First-principles data

Within HISS, Si on C's site near the interface of SiO2 on the polar faces of 4H-SiC (3.0 Å into the 4H-SiC from interface 2, the C face, (000-1), of 4H-SiC against SiO2, at a site bonded to 4 Si) (remark: one site in one model; the same calculation in HSE06 missed its lab check) is found to have an ε(+1/0) − E$_{VBM}$, 4H-SiC of 0.45 eV and an ε(0/-2) − E$_{VBM}$, 4H-SiC of 3.67 eV.